{"compound": "CrB-type NbB", "space_group": "Cmcm", "system": "r2SCAN structure, axes c < a < b", "method": "r2SCAN + Boltzmann transport with a constant mean free path", "remark": "not checked against measurements", "orbital MR (B ⊥ I, Bλ = 100 T nm, three-axis average) [%]": 1.3, "orbital MR (B ⊥ I, Bλ = 1000 T nm, three-axis average) [%]": 47, "relative resistivity change from orbital motion in a longitudinal magnetic field, averaged over three axes at Bℓ = 100 T nm [%]": 0.85, "relative resistivity change from orbital motion in a longitudinal magnetic field, averaged over three axes at Bℓ = 1000 T nm [%]": 28}
{"compound": "Pd7P3", "space_group": "R-3", "system": "r2SCAN structure", "method": "LAK + Boltzmann transport with a constant mean free path", "remark": "not checked against measurements", "orbital MR (B ⊥ I, Bλ = 100 T nm, three-axis average) [%]": 3.3, "orbital MR (B ⊥ I, Bλ = 1000 T nm, three-axis average) [%]": 74, "relative resistivity change from orbital motion in a longitudinal magnetic field, averaged over three axes at Bℓ = 100 T nm [%]": 2.0, "relative resistivity change from orbital motion in a longitudinal magnetic field, averaged over three axes at Bℓ = 1000 T nm [%]": 32}
{"compound": "Ba", "space_group": "Fm-3m", "system": "r2SCAN structure", "method": "r2SCAN + Boltzmann transport with a constant mean free path", "remark": "not checked against measurements; the lattice has imaginary phonons at 295 K in one or more functionals", "orbital MR (B ⊥ I, Bλ = 100 T nm, three-axis average) [%]": 4.1, "orbital MR (B ⊥ I, Bλ = 1000 T nm, three-axis average) [%]": 140, "relative resistivity change from orbital motion in a longitudinal magnetic field, averaged over three axes at Bℓ = 100 T nm [%]": 4.0, "relative resistivity change from orbital motion in a longitudinal magnetic field, averaged over three axes at Bℓ = 1000 T nm [%]": 89}
{"compound": "CrB-type scandium monosilicide", "system": "r²SCAN geometry, c < a < b setting", "method": "PBEsol + Boltzmann transport with a constant mean free path", "remark": "not checked against measurements", "orbital MR (B ⊥ I, Bλ = 100 T nm, three-axis average) [%]": 0.59, "orbital MR (B ⊥ I, Bλ = 1000 T nm, three-axis average) [%]": 27, "relative resistivity change from orbital motion in a longitudinal magnetic field, averaged over three axes at Bℓ = 100 T nm [%]": 0.35, "relative resistivity change from orbital motion in a longitudinal magnetic field, averaged over three axes at Bℓ = 1000 T nm [%]": 15}
{"compound": "Cs₄Au₇Sn₂", "space_group": "R3̄m, rhombohedral", "system": "r2SCAN-relaxed structure", "method": "r2SCAN + Boltzmann transport with a constant mean free path", "remark": "not checked against measurements", "orbital MR (B ⊥ I, Bλ = 100 T nm, three-axis average) [%]": 1.4, "orbital MR (B ⊥ I, Bλ = 1000 T nm, three-axis average) [%]": 37, "relative resistivity change from orbital motion in a longitudinal magnetic field, averaged over three axes at Bℓ = 100 T nm [%]": 1.0, "relative resistivity change from orbital motion in a longitudinal magnetic field, averaged over three axes at Bℓ = 1000 T nm [%]": 31}
{"compound": "CaPtSn", "space_group": "Pnma, orthorhombic", "system": "r²SCAN geometry, b < a < c setting", "method": "r2SCAN with spin–orbit coupling + Boltzmann transport with a constant mean free path", "remark": "not checked against measurements", "orbital MR (B ⊥ I, Bλ = 100 T nm, three-axis average) [%]": 2.0, "orbital MR (B ⊥ I, Bλ = 1000 T nm, three-axis average) [%]": 38, "relative resistivity change from orbital motion in a longitudinal magnetic field, averaged over three axes at Bℓ = 100 T nm [%]": 0.67, "relative resistivity change from orbital motion in a longitudinal magnetic field, averaged over three axes at Bℓ = 1000 T nm [%]": 14}
{"compound": "BaMg₂Sn₂", "space_group": "P4/nmm, tetragonal", "system": "r2SCAN-relaxed structure", "method": "PBEsol + Boltzmann transport with a constant mean free path", "remark": "not checked against measurements", "orbital MR (B ⊥ I, Bλ = 100 T nm, three-axis average) [%]": 5.3, "orbital MR (B ⊥ I, Bλ = 1000 T nm, three-axis average) [%]": 130, "relative resistivity change from orbital motion in a longitudinal magnetic field, averaged over three axes at Bℓ = 100 T nm [%]": 1.5, "relative resistivity change from orbital motion in a longitudinal magnetic field, averaged over three axes at Bℓ = 1000 T nm [%]": 9.5}
{"compound": "α-calcium metal", "system": "r2SCAN-relaxed structure", "method": "PBEsol + Boltzmann transport with a constant mean free path", "remark": "not checked against measurements", "orbital MR (B ⊥ I, Bλ = 100 T nm, three-axis average) [%]": 2.2, "orbital MR (B ⊥ I, Bλ = 1000 T nm, three-axis average) [%]": 43, "relative resistivity change from orbital motion in a longitudinal magnetic field, averaged over three axes at Bℓ = 100 T nm [%]": 2.0, "relative resistivity change from orbital motion in a longitudinal magnetic field, averaged over three axes at Bℓ = 1000 T nm [%]": 36}